Relaxed structures from a DFT study of SiH(CH3)3 adsorbed on Ir(111) precovered with 2.5 Me-amd per nm²

They can include metastable forms and reference structures, such as a clean host or a free molecule. Learned potentials proposed many of the starting structures, and made any amorphous part.

A slab (C19H46Ir150N8Si), relaxed in rev-vdW-DF2 with the first 100 atoms held:
224
Lattice="13.643 0 0 -6.8215 11.8152 0 0 0 30" pbc="T T F"
Ir 1.364 0.788 6
Ir 4.093 0.788 6
Ir 6.821 0.788 6
Ir 9.55 0.788 6
Ir 12.279 0.788 6
Ir 0 3.151 6
Ir 2.729 3.151 6
Ir 5.457 3.151 6
Ir 8.186 3.151 6
Ir 10.914 3.151 6
Ir -1.364 5.514 6
Ir 1.364 5.514 6
Ir 4.093 5.514 6
Ir 6.822 5.514 6
Ir 9.55 5.514 6
Ir -2.729 7.877 6
Ir 0 7.877 6
Ir 2.729 7.877 6
Ir 5.457 7.877 6
Ir 8.186 7.877 6
Ir -4.093 10.24 6
Ir -1.364 10.24 6
Ir 1.364 10.24 6
Ir 4.093 10.24 6
Ir 6.822 10.24 6
Ir 0 0 8.228
Ir 2.729 0 8.228
Ir 5.457 0 8.228
Ir 8.186 0 8.228
Ir 10.914 0 8.228
Ir -1.364 2.363 8.228
Ir 1.364 2.363 8.228
Ir 4.093 2.363 8.228
Ir 6.822 2.363 8.228
Ir 9.55 2.363 8.228
Ir -2.729 4.726 8.228
Ir 0 4.726 8.228
Ir 2.729 4.726 8.228
Ir 5.457 4.726 8.228
Ir 8.186 4.726 8.228
Ir -4.093 7.089 8.228
Ir -1.364 7.089 8.228
Ir 1.364 7.089 8.228
Ir 4.093 7.089 8.228
Ir 6.821 7.089 8.228
Ir -5.457 9.452 8.228
Ir -2.729 9.452 8.228
Ir 0 9.452 8.228
Ir 2.729 9.452 8.228
Ir 5.457 9.452 8.228
Ir 0 1.575 10.456
Ir 2.729 1.575 10.456
Ir 5.457 1.575 10.456
Ir 8.186 1.575 10.456
Ir 10.914 1.575 10.456
Ir -1.364 3.938 10.456
Ir 1.364 3.938 10.456
Ir 4.093 3.938 10.456
Ir 6.822 3.938 10.456
Ir 9.55 3.938 10.456
Ir -2.729 6.301 10.456
Ir 0 6.301 10.456
Ir 2.729 6.301 10.456
Ir 5.457 6.301 10.456
Ir 8.186 6.301 10.456
Ir -4.093 8.665 10.456
Ir -1.364 8.665 10.456
Ir 1.364 8.665 10.456
Ir 4.093 8.665 10.456
Ir 6.821 8.665 10.456
Ir -5.457 11.027 10.456
Ir -2.729 11.027 10.456
Ir 0 11.027 10.456
Ir 2.729 11.027 10.456
Ir 5.457 11.027 10.456
Ir 1.364 0.788 12.684
Ir 4.093 0.788 12.684
Ir 6.821 0.788 12.684
Ir 9.55 0.788 12.684
Ir 12.279 0.788 12.684
Ir 0 3.151 12.684
Ir 2.729 3.151 12.684
Ir 5.457 3.151 12.684
Ir 8.186 3.151 12.684
Ir 10.914 3.151 12.684
Ir -1.364 5.514 12.684
Ir 1.364 5.514 12.684
Ir 4.093 5.514 12.684
Ir 6.822 5.514 12.684
Ir 9.55 5.514 12.684
Ir -2.729 7.877 12.684
Ir 0 7.877 12.684
Ir 2.729 7.877 12.684
Ir 5.457 7.877 12.684
Ir 8.186 7.877 12.684
Ir -4.093 10.24 12.684
Ir -1.364 10.24 12.684
Ir 1.364 10.24 12.684
Ir 4.093 10.24 12.684
Ir 6.822 10.24 12.684
Ir 0.002 0.004 14.884
Ir 2.736 0.017 14.912
Ir 10.913 0.016 14.912
Ir 1.384 2.357 14.918
Ir 4.091 2.362 14.907
Ir 6.824 2.362 14.88
Ir 9.553 2.36 14.91
Ir 12.26 2.355 14.918
Ir 0.001 4.721 14.884
Ir 2.746 4.716 14.917
Ir 5.447 4.715 14.917
Ir 8.198 4.718 14.917
Ir 10.895 4.713 14.913
Ir -4.094 7.106 14.918
Ir -1.361 7.086 14.881
Ir 1.364 7.107 14.915
Ir 4.096 7.089 14.886
Ir 6.825 7.104 14.912
Ir -2.744 9.444 14.915
Ir 2.715 9.444 14.913
Ir 5.475 9.446 14.916
Ir -5.453 9.453 14.908
Ir 0.001 9.454 14.915
Ir -1.352 11.803 14.909
Ir 1.354 11.801 14.911
Ir 5.484 1.572 17.049
Ir -0.003 1.577 17.068
Ir 8.154 1.566 17.055
Ir 6.821 3.923 17.069
Ir -1.334 3.968 17.068
Ir 1.335 3.966 17.064
Ir -2.712 6.301 17.063
Ir -0.012 6.293 17.074
Ir 2.732 6.306 17.06
Ir 5.455 6.306 17.063
Ir 8.169 6.274 17.053
Ir -1.384 8.638 17.054
Ir 4.093 8.66 17.06
Ir -2.727 11.026 17.056
Ir 2.758 11.034 17.055
Ir 5.468 11.034 17.06
Ir -5.467 11.059 17.051
Ir 2.723 1.588 17.197
Ir 10.92 1.584 17.204
Ir 4.086 3.943 17.204
Ir 9.552 3.94 17.194
Ir -4.098 8.661 17.192
Ir 1.371 8.674 17.205
Ir 6.823 8.663 17.203
Ir 0.007 11.021 17.193
N 2.896 1.696 19.247
N 9.623 3.764 19.247
N -4.267 8.701 19.245
N 0.114 10.879 19.25
N 10.704 1.689 19.25
N 4.005 3.756 19.256
N 7.036 8.676 19.258
N 1.304 8.862 19.26
H 5.551 0.614 19.424
H -2.231 8.26 19.43
H 4.998 8.292 19.427
H 1.513 0.148 19.477
H 12.049 0.116 19.503
H 4.587 5.748 19.466
H 9.108 5.775 19.479
H 2.051 6.92 19.471
C 3.57 2.659 19.888
C 10.019 2.653 19.88
C 8.209 8.785 19.893
C 0.798 9.926 19.895
C 6.335 0.14 20.033
C 11.18 0.547 20.026
C 2.372 0.574 20.02
C 9.011 4.83 20.036
H -0.342 6.22 20.012
C -3.036 8.712 20.03
C 4.602 4.821 20.057
C 1.976 7.844 20.066
C 5.822 8.637 20.068
H -3.694 11.587 20.119
H 3.589 11.567 20.086
H -0.842 2.887 20.195
H 0.866 3.303 20.189
H 7.928 4.652 20.186
H 7.07 0.929 20.286
H 5.662 4.607 20.297
H 3.003 8.149 20.338
H -2.713 9.742 20.279
H -1.983 5.761 20.44
H 5.544 9.638 20.449
C 0.009 3.115 20.858
C -1.004 6.017 20.871
H 5.915 7.938 20.917
H 11.502 0.836 21.039
H 2.025 0.88 21.019
H 4.045 4.997 20.992
H 9.502 4.955 21.015
H 1.415 7.614 20.983
H -3.134 8.125 20.956
H -0.954 11.578 20.959
C 9.652 2.468 21.338
C 3.877 2.493 21.362
C 8.212 9.029 21.388
C 1.035 10.065 21.385
H 0.226 2.22 21.462
H -1.114 6.947 21.452
H 3.986 1.433 21.619
H 9.522 1.405 21.572
H 4.817 2.995 21.619
H 8.707 2.976 21.563
H -4.553 9.611 21.688
H 7.32 9.587 21.694
H 2.014 9.658 21.661
H 1.011 11.115 21.694
Si -0.339 4.616 21.918
H 3.083 2.916 21.998
H 10.423 2.872 22.016
H 8.226 8.083 21.955
H 0.273 9.523 21.971
H 2.016 5.414 22.117
C 1.219 5.159 22.834
H -1.37 4.262 22.96
H 1.599 4.364 23.495
H 1.031 6.046 23.457

A slab (C19H46Ir150N8Si), relaxed in rev-vdW-DF2 with the first 100 atoms held:
224
Lattice="13.643 0 0 -6.8215 11.8152 0 0 0 30" pbc="T T F"
Ir 1.364 0.788 6
Ir 4.093 0.788 6
Ir 6.821 0.788 6
Ir 9.55 0.788 6
Ir 12.279 0.788 6
Ir 0 3.151 6
Ir 2.729 3.151 6
Ir 5.457 3.151 6
Ir 8.186 3.151 6
Ir 10.914 3.151 6
Ir -1.364 5.514 6
Ir 1.364 5.514 6
Ir 4.093 5.514 6
Ir 6.822 5.514 6
Ir 9.55 5.514 6
Ir -2.729 7.877 6
Ir 0 7.877 6
Ir 2.729 7.877 6
Ir 5.457 7.877 6
Ir 8.186 7.877 6
Ir -4.093 10.24 6
Ir -1.364 10.24 6
Ir 1.364 10.24 6
Ir 4.093 10.24 6
Ir 6.822 10.24 6
Ir 0 0 8.228
Ir 2.729 0 8.228
Ir 5.457 0 8.228
Ir 8.186 0 8.228
Ir 10.914 0 8.228
Ir -1.364 2.363 8.228
Ir 1.364 2.363 8.228
Ir 4.093 2.363 8.228
Ir 6.822 2.363 8.228
Ir 9.55 2.363 8.228
Ir -2.729 4.726 8.228
Ir 0 4.726 8.228
Ir 2.729 4.726 8.228
Ir 5.457 4.726 8.228
Ir 8.186 4.726 8.228
Ir -4.093 7.089 8.228
Ir -1.364 7.089 8.228
Ir 1.364 7.089 8.228
Ir 4.093 7.089 8.228
Ir 6.821 7.089 8.228
Ir -5.457 9.452 8.228
Ir -2.729 9.452 8.228
Ir 0 9.452 8.228
Ir 2.729 9.452 8.228
Ir 5.457 9.452 8.228
Ir 0 1.575 10.456
Ir 2.729 1.575 10.456
Ir 5.457 1.575 10.456
Ir 8.186 1.575 10.456
Ir 10.914 1.575 10.456
Ir -1.364 3.938 10.456
Ir 1.364 3.938 10.456
Ir 4.093 3.938 10.456
Ir 6.822 3.938 10.456
Ir 9.55 3.938 10.456
Ir -2.729 6.301 10.456
Ir 0 6.301 10.456
Ir 2.729 6.301 10.456
Ir 5.457 6.301 10.456
Ir 8.186 6.301 10.456
Ir -4.093 8.665 10.456
Ir -1.364 8.665 10.456
Ir 1.364 8.665 10.456
Ir 4.093 8.665 10.456
Ir 6.821 8.665 10.456
Ir -5.457 11.027 10.456
Ir -2.729 11.027 10.456
Ir 0 11.027 10.456
Ir 2.729 11.027 10.456
Ir 5.457 11.027 10.456
Ir 1.364 0.788 12.684
Ir 4.093 0.788 12.684
Ir 6.821 0.788 12.684
Ir 9.55 0.788 12.684
Ir 12.279 0.788 12.684
Ir 0 3.151 12.684
Ir 2.729 3.151 12.684
Ir 5.457 3.151 12.684
Ir 8.186 3.151 12.684
Ir 10.914 3.151 12.684
Ir -1.364 5.514 12.684
Ir 1.364 5.514 12.684
Ir 4.093 5.514 12.684
Ir 6.822 5.514 12.684
Ir 9.55 5.514 12.684
Ir -2.729 7.877 12.684
Ir 0 7.877 12.684
Ir 2.729 7.877 12.684
Ir 5.457 7.877 12.684
Ir 8.186 7.877 12.684
Ir -4.093 10.24 12.684
Ir -1.364 10.24 12.684
Ir 1.364 10.24 12.684
Ir 4.093 10.24 12.684
Ir 6.822 10.24 12.684
Ir 0.002 0.004 14.884
Ir 2.737 0.016 14.914
Ir 10.912 0.016 14.912
Ir 1.384 2.357 14.918
Ir 4.091 2.362 14.906
Ir 6.824 2.362 14.88
Ir 9.553 2.36 14.908
Ir 12.26 2.356 14.919
Ir 0.002 4.722 14.885
Ir 2.746 4.715 14.916
Ir 5.446 4.715 14.916
Ir 8.198 4.718 14.917
Ir 10.896 4.713 14.914
Ir -4.093 7.106 14.918
Ir -1.361 7.086 14.882
Ir 1.363 7.109 14.919
Ir 4.096 7.088 14.886
Ir 6.825 7.104 14.912
Ir -2.745 9.444 14.916
Ir 2.715 9.445 14.912
Ir 5.475 9.447 14.913
Ir -5.453 9.453 14.909
Ir 0 9.453 14.911
Ir -1.351 11.802 14.913
Ir 1.354 11.8 14.91
Ir 5.484 1.57 17.049
Ir -0.004 1.577 17.068
Ir 8.156 1.566 17.051
Ir 6.821 3.923 17.068
Ir -1.334 3.968 17.069
Ir 1.335 3.966 17.065
Ir -2.712 6.301 17.064
Ir -0.011 6.294 17.078
Ir 2.732 6.305 17.06
Ir 5.455 6.305 17.062
Ir 8.169 6.275 17.053
Ir -1.383 8.639 17.053
Ir 4.095 8.662 17.055
Ir -2.726 11.025 17.062
Ir 2.758 11.034 17.055
Ir 5.469 11.035 17.059
Ir -5.467 11.058 17.052
Ir 2.723 1.587 17.196
Ir 10.919 1.585 17.204
Ir 4.086 3.941 17.205
Ir 9.551 3.941 17.193
Ir -4.1 8.661 17.195
Ir 1.374 8.671 17.206
Ir 6.82 8.662 17.203
Ir 0.005 11.022 17.195
N 2.885 1.695 19.247
N 10.682 1.681 19.249
N 9.612 3.76 19.246
N -4.282 8.69 19.248
N 4.015 3.744 19.258
N 7.019 8.675 19.257
N 1.315 8.861 19.261
N 0.116 10.877 19.253
H 6.152 0.995 19.399
H 2.631 7.243 19.398
H -2.247 8.252 19.435
H 4.97 8.325 19.421
H 12.007 0.092 19.51
H 1.45 0.196 19.485
H 4.661 5.718 19.459
H 9.111 5.774 19.487
C 9.991 2.641 19.876
C 3.565 2.652 19.89
C 8.192 8.775 19.894
C 0.68 9.85 19.902
C 11.135 0.527 20.022
C 2.339 0.579 20.012
C 8.995 4.825 20.033
H -0.385 6.15 20.007
C -3.056 8.687 20.04
C 6.352 0.134 20.054
C 4.625 4.8 20.062
C 2.053 7.892 20.072
C 5.802 8.643 20.065
H -3.756 11.562 20.07
H 3.534 11.554 20.061
H -0.863 2.826 20.213
H 0.842 3.255 20.222
H 7.908 4.656 20.16
H 5.668 4.554 20.338
H -2.741 9.712 20.316
H -2.026 5.695 20.434
H 5.542 9.641 20.464
H -1.432 11.643 20.504
H 1.382 7.244 20.656
H 2.761 8.391 20.759
H 7.032 0.47 20.857
C -0.02 3.063 20.882
C -1.049 5.957 20.868
H 5.883 7.928 20.902
H 11.441 0.804 21.043
H 2.03 0.875 21.026
H 9.468 4.935 21.023
H 4.046 5.009 20.978
H -3.158 8.08 20.953
C 9.595 2.442 21.325
C 3.86 2.491 21.367
H -1.164 6.893 21.439
C 8.194 9.005 21.392
C 0.608 9.816 21.414
H 9.44 1.378 21.536
H 0.197 2.173 21.493
H 8.655 2.964 21.54
H 3.948 1.433 21.635
H 4.807 2.979 21.627
H -4.57 9.583 21.698
H 7.302 9.561 21.703
H 0.671 8.792 21.793
H -0.332 10.252 21.773
Si -0.388 4.566 21.932
H 8.207 8.054 21.95
H 1.434 10.391 21.866
H 10.361 2.819 22.022
H 3.07 2.936 21.994
H 1.963 5.374 22.154
C 1.157 5.122 22.862
H -1.429 4.213 22.965
H 1.531 4.334 23.534
H 0.959 6.014 23.476

A slab (C19H46Ir150N8Si), relaxed in rev-vdW-DF2 with the first 100 atoms held:
224
Lattice="13.643 0 0 -6.8215 11.8152 0 0 0 30" pbc="T T F"
Ir 1.364 0.788 6
Ir 4.093 0.788 6
Ir 6.821 0.788 6
Ir 9.55 0.788 6
Ir 12.279 0.788 6
Ir 0 3.151 6
Ir 2.729 3.151 6
Ir 5.457 3.151 6
Ir 8.186 3.151 6
Ir 10.914 3.151 6
Ir -1.364 5.514 6
Ir 1.364 5.514 6
Ir 4.093 5.514 6
Ir 6.822 5.514 6
Ir 9.55 5.514 6
Ir -2.729 7.877 6
Ir 0 7.877 6
Ir 2.729 7.877 6
Ir 5.457 7.877 6
Ir 8.186 7.877 6
Ir -4.093 10.24 6
Ir -1.364 10.24 6
Ir 1.364 10.24 6
Ir 4.093 10.24 6
Ir 6.822 10.24 6
Ir 0 0 8.228
Ir 2.729 0 8.228
Ir 5.457 0 8.228
Ir 8.186 0 8.228
Ir 10.914 0 8.228
Ir -1.364 2.363 8.228
Ir 1.364 2.363 8.228
Ir 4.093 2.363 8.228
Ir 6.822 2.363 8.228
Ir 9.55 2.363 8.228
Ir -2.729 4.726 8.228
Ir 0 4.726 8.228
Ir 2.729 4.726 8.228
Ir 5.457 4.726 8.228
Ir 8.186 4.726 8.228
Ir -4.093 7.089 8.228
Ir -1.364 7.089 8.228
Ir 1.364 7.089 8.228
Ir 4.093 7.089 8.228
Ir 6.821 7.089 8.228
Ir -5.457 9.452 8.228
Ir -2.729 9.452 8.228
Ir 0 9.452 8.228
Ir 2.729 9.452 8.228
Ir 5.457 9.452 8.228
Ir 0 1.575 10.456
Ir 2.729 1.575 10.456
Ir 5.457 1.575 10.456
Ir 8.186 1.575 10.456
Ir 10.914 1.575 10.456
Ir -1.364 3.938 10.456
Ir 1.364 3.938 10.456
Ir 4.093 3.938 10.456
Ir 6.822 3.938 10.456
Ir 9.55 3.938 10.456
Ir -2.729 6.301 10.456
Ir 0 6.301 10.456
Ir 2.729 6.301 10.456
Ir 5.457 6.301 10.456
Ir 8.186 6.301 10.456
Ir -4.093 8.665 10.456
Ir -1.364 8.665 10.456
Ir 1.364 8.665 10.456
Ir 4.093 8.665 10.456
Ir 6.821 8.665 10.456
Ir -5.457 11.027 10.456
Ir -2.729 11.027 10.456
Ir 0 11.027 10.456
Ir 2.729 11.027 10.456
Ir 5.457 11.027 10.456
Ir 1.364 0.788 12.684
Ir 4.093 0.788 12.684
Ir 6.821 0.788 12.684
Ir 9.55 0.788 12.684
Ir 12.279 0.788 12.684
Ir 0 3.151 12.684
Ir 2.729 3.151 12.684
Ir 5.457 3.151 12.684
Ir 8.186 3.151 12.684
Ir 10.914 3.151 12.684
Ir -1.364 5.514 12.684
Ir 1.364 5.514 12.684
Ir 4.093 5.514 12.684
Ir 6.822 5.514 12.684
Ir 9.55 5.514 12.684
Ir -2.729 7.877 12.684
Ir 0 7.877 12.684
Ir 2.729 7.877 12.684
Ir 5.457 7.877 12.684
Ir 8.186 7.877 12.684
Ir -4.093 10.24 12.684
Ir -1.364 10.24 12.684
Ir 1.364 10.24 12.684
Ir 4.093 10.24 12.684
Ir 6.822 10.24 12.684
Ir 0.006 0.021 14.922
Ir 8.185 0.019 14.918
Ir 10.915 0.006 14.885
Ir -1.349 2.358 14.914
Ir 1.362 2.361 14.906
Ir 4.093 2.364 14.877
Ir 6.828 2.361 14.909
Ir 0.017 4.718 14.909
Ir 2.715 4.717 14.916
Ir 5.474 4.717 14.922
Ir 10.9 4.713 14.903
Ir -1.365 7.105 14.901
Ir 1.366 7.091 14.883
Ir 4.1 7.084 14.885
Ir 6.84 7.071 14.921
Ir 9.538 7.075 14.905
Ir -2.726 9.448 14.909
Ir -0.016 9.442 14.919
Ir 5.459 9.448 14.884
Ir 8.186 9.449 14.885
Ir 2.725 9.454 14.885
Ir -4.081 11.801 14.921
Ir -1.374 11.8 14.908
Ir 9.532 2.378 14.955
Ir 8.171 4.713 14.968
Ir 2.749 1.573 17.05
Ir 5.418 1.558 17.043
Ir -1.366 3.967 17.045
Ir -2.696 6.321 17.037
Ir 10.921 1.55 17.057
Ir 4.077 3.929 17.06
Ir 0.015 6.316 17.051
Ir 2.743 6.324 17.068
Ir 5.432 6.316 17.065
Ir -4.131 8.665 17.054
Ir 1.383 8.663 17.076
Ir 4.088 8.664 17.088
Ir 6.804 8.682 17.067
Ir -5.464 11.006 17.071
Ir 0.025 11.029 17.058
Ir 2.747 11.008 17.063
Ir 5.449 11.01 17.069
Ir -0.007 1.584 17.194
Ir 8.184 1.564 17.191
Ir 1.356 3.948 17.2
Ir 6.774 3.902 17.193
Ir 9.598 3.982 17.192
Ir 8.199 6.315 17.198
Ir -1.361 8.678 17.199
Ir -2.73 11.025 17.196
N 7.954 1.625 19.233
N 0.118 1.739 19.244
N 6.699 3.599 19.234
N 1.247 3.79 19.25
N 9.681 4.249 19.239
N 8.418 6.223 19.25
N -1.604 8.755 19.241
N -2.589 10.873 19.251
H 12.387 0.181 19.43
H 10.59 2.377 19.432
H 1.925 5.762 19.433
H 9.36 0.097 19.481
H 3.846 1.1 19.462
H 5.839 5.488 19.462
H -0.332 7.123 19.52
H 6.99 7.735 19.484
C 7.167 2.511 19.854
C 0.764 2.717 19.887
C 9.176 5.314 19.875
H -2.037 6.773 19.85
C -2.22 9.753 19.884
C 3.722 0.174 20.044
C 8.485 0.506 20.007
C 13.16 0.673 20.036
C 10.503 3.313 20.003
C 5.9 4.537 20.01
C 7.852 7.323 20.03
C -1.248 7.542 19.967
H -2.111 3.7 20.146
H 4.861 4.175 20.134
C 1.802 4.869 20.062
H 0.925 11.5 20.087
H 2.64 0.06 20.25
H 8.578 8.15 20.154
H 4.473 9.943 20.161
H 1.621 8.735 20.341
H -6.568 11.706 20.305
H 2.8 4.612 20.459
H 4.177 6.883 20.541
H 1.137 5.132 20.905
H 4.267 0.291 20.995
H 8.806 0.816 21.016
H 12.682 1.056 20.953
H 10.059 3.075 20.985
H 6.336 4.737 21.003
H 7.495 6.99 21.018
H -1.052 7.725 21.032
C 6.766 2.25 21.292
C 9.498 5.501 21.345
C 4.481 10.053 21.26
C 0.971 2.604 21.384
C 1.666 8.799 21.442
C -2.542 9.602 21.358
H 6.709 1.173 21.487
H 5.782 2.681 21.507
H 4.102 11.057 21.503
H 10.512 5.147 21.569
H 9.443 6.554 21.634
C 4.178 7.032 21.634
H -2.823 8.567 21.585
H 5.529 9.995 21.596
H -3.385 10.239 21.643
H 1.022 1.556 21.695
H 1.905 3.091 21.685
H 1.183 9.742 21.745
H 0.151 3.081 21.948
H 1.074 7.969 21.859
H 7.485 2.681 22.01
H 8.8 4.94 21.989
H 5.22 6.964 21.984
Si 3.441 8.709 22.045
H -1.682 9.861 21.997
H 3.611 6.211 22.098
H 3.447 8.885 23.54

A slab (C19H46Ir150N8Si), relaxed in rev-vdW-DF2 with the first 100 atoms held:
224
Lattice="13.643 0 0 -6.8215 11.8152 0 0 0 30" pbc="T T F"
Ir 1.364 0.788 6
Ir 4.093 0.788 6
Ir 6.821 0.788 6
Ir 9.55 0.788 6
Ir 12.279 0.788 6
Ir 0 3.151 6
Ir 2.729 3.151 6
Ir 5.457 3.151 6
Ir 8.186 3.151 6
Ir 10.914 3.151 6
Ir -1.364 5.514 6
Ir 1.364 5.514 6
Ir 4.093 5.514 6
Ir 6.822 5.514 6
Ir 9.55 5.514 6
Ir -2.729 7.877 6
Ir 0 7.877 6
Ir 2.729 7.877 6
Ir 5.457 7.877 6
Ir 8.186 7.877 6
Ir -4.093 10.24 6
Ir -1.364 10.24 6
Ir 1.364 10.24 6
Ir 4.093 10.24 6
Ir 6.822 10.24 6
Ir 0 0 8.228
Ir 2.729 0 8.228
Ir 5.457 0 8.228
Ir 8.186 0 8.228
Ir 10.914 0 8.228
Ir -1.364 2.363 8.228
Ir 1.364 2.363 8.228
Ir 4.093 2.363 8.228
Ir 6.822 2.363 8.228
Ir 9.55 2.363 8.228
Ir -2.729 4.726 8.228
Ir 0 4.726 8.228
Ir 2.729 4.726 8.228
Ir 5.457 4.726 8.228
Ir 8.186 4.726 8.228
Ir -4.093 7.089 8.228
Ir -1.364 7.089 8.228
Ir 1.364 7.089 8.228
Ir 4.093 7.089 8.228
Ir 6.821 7.089 8.228
Ir -5.457 9.452 8.228
Ir -2.729 9.452 8.228
Ir 0 9.452 8.228
Ir 2.729 9.452 8.228
Ir 5.457 9.452 8.228
Ir 0 1.575 10.456
Ir 2.729 1.575 10.456
Ir 5.457 1.575 10.456
Ir 8.186 1.575 10.456
Ir 10.914 1.575 10.456
Ir -1.364 3.938 10.456
Ir 1.364 3.938 10.456
Ir 4.093 3.938 10.456
Ir 6.822 3.938 10.456
Ir 9.55 3.938 10.456
Ir -2.729 6.301 10.456
Ir 0 6.301 10.456
Ir 2.729 6.301 10.456
Ir 5.457 6.301 10.456
Ir 8.186 6.301 10.456
Ir -4.093 8.665 10.456
Ir -1.364 8.665 10.456
Ir 1.364 8.665 10.456
Ir 4.093 8.665 10.456
Ir 6.821 8.665 10.456
Ir -5.457 11.027 10.456
Ir -2.729 11.027 10.456
Ir 0 11.027 10.456
Ir 2.729 11.027 10.456
Ir 5.457 11.027 10.456
Ir 1.364 0.788 12.684
Ir 4.093 0.788 12.684
Ir 6.821 0.788 12.684
Ir 9.55 0.788 12.684
Ir 12.279 0.788 12.684
Ir 0 3.151 12.684
Ir 2.729 3.151 12.684
Ir 5.457 3.151 12.684
Ir 8.186 3.151 12.684
Ir 10.914 3.151 12.684
Ir -1.364 5.514 12.684
Ir 1.364 5.514 12.684
Ir 4.093 5.514 12.684
Ir 6.822 5.514 12.684
Ir 9.55 5.514 12.684
Ir -2.729 7.877 12.684
Ir 0 7.877 12.684
Ir 2.729 7.877 12.684
Ir 5.457 7.877 12.684
Ir 8.186 7.877 12.684
Ir -4.093 10.24 12.684
Ir -1.364 10.24 12.684
Ir 1.364 10.24 12.684
Ir 4.093 10.24 12.684
Ir 6.822 10.24 12.684
Ir 5.457 0.015 14.91
Ir 8.19 0 14.878
Ir 1.371 2.362 14.883
Ir 4.096 2.359 14.912
Ir 6.807 2.352 14.913
Ir 9.547 2.381 14.913
Ir 12.277 2.361 14.883
Ir 0.001 4.73 14.879
Ir 2.747 4.713 14.92
Ir 5.446 4.714 14.913
Ir 8.184 4.725 14.909
Ir 10.898 4.714 14.916
Ir -1.363 7.105 14.915
Ir 1.365 7.106 14.915
Ir 4.096 7.088 14.883
Ir 6.841 7.078 14.914
Ir 9.538 7.076 14.914
Ir -2.711 9.443 14.911
Ir -0.001 9.449 14.915
Ir 2.715 9.443 14.921
Ir -5.456 9.472 14.915
Ir 5.456 9.472 14.914
Ir -6.82 11.812 14.917
Ir -4.105 11.804 14.912
Ir 4.108 11.806 14.917
Ir 6.82 3.94 17.046
Ir -0.003 1.625 17.061
Ir 2.698 1.572 17.057
Ir 8.19 1.56 17.064
Ir 10.919 1.58 17.059
Ir -1.347 3.931 17.073
Ir 1.349 3.937 17.075
Ir -2.704 6.306 17.059
Ir 0.004 6.254 17.06
Ir 2.733 6.304 17.059
Ir 5.449 6.316 17.063
Ir 6.806 8.641 17.054
Ir -4.091 8.672 17.051
Ir 4.099 8.651 17.065
Ir -2.729 11.028 17.053
Ir 2.712 11.043 17.064
Ir 0.014 11.056 17.056
Ir 5.457 1.582 17.201
Ir 4.096 3.942 17.203
Ir 9.552 3.946 17.197
Ir 8.194 6.307 17.193
Ir -1.357 8.653 17.19
Ir 1.355 8.653 17.205
Ir -5.472 11.028 17.194
Ir 5.459 11.028 17.198
N 9.337 4.05 19.245
N 8.283 6.139 19.249
N -1.198 8.605 19.248
N 5.339 1.704 19.258
N 4.298 3.802 19.255
N 1.143 8.598 19.261
H -3.283 8.701 19.346
N -5.646 11.076 19.252
N 5.657 11.078 19.255
H 6.57 0.018 19.414
H 4.008 5.86 19.43
H 3.228 8.629 19.434
H -3.563 11.012 19.352
H 3.57 11.044 19.416
H 10.629 2.432 19.49
H 7.786 8.158 19.457
C 4.758 2.724 19.901
C 8.678 5.026 19.88
C -0.032 8.558 19.902
C 6.828 11.109 19.902
C 9.77 2.885 20.011
H 1.414 3.214 20.048
C 3.885 4.959 20.047
C 7.722 7.229 20.045
C -2.437 8.47 20.012
C -4.413 11.21 20.022
C 5.924 0.63 20.061
H 0.074 2.08 20.09
H 8.976 2.113 20.051
H -1.796 4.681 20.084
C 2.35 8.468 20.074
C 4.446 11.176 20.067
H 2.818 4.9 20.334
H -0.432 5.772 20.291
H 6.65 7.064 20.271
H 2.531 0.424 20.407
H -2.582 7.436 20.371
H 11.179 0.355 20.543
H 2.437 7.455 20.509
H -1.667 11.775 20.488
C 0.745 2.671 20.736
C -1.137 5.128 20.845
H 6.548 1.026 20.882
H -2.479 9.171 20.862
H 2.376 9.208 20.892
H 4.413 10.404 20.854
H -4.358 10.491 20.857
H 10.09 3.147 21.032
H 4.5 5.084 20.954
H 8.278 7.38 20.986
H 1.356 1.978 21.336
C 8.336 4.845 21.345
C 4.607 2.65 21.407
C -0.009 8.468 21.414
C 6.796 11.16 21.415
H 8.091 3.796 21.549
H -1.748 5.765 21.505
H 7.469 5.452 21.624
H 4.486 1.611 21.734
H 3.728 3.211 21.741
H 0.693 7.693 21.748
H 12.928 0.124 21.766
Si -0.213 3.84 21.84
H -0.987 8.228 21.833
H 0.327 9.424 21.848
H 6.436 10.198 21.819
H -5.868 11.365 21.85
H 5.49 3.06 21.927
H 9.176 5.124 22.004
H 1.704 5.296 22.511
H -1.202 3.041 22.649
C 0.958 4.692 23.052
H 1.503 3.961 23.668
H 0.414 5.364 23.733
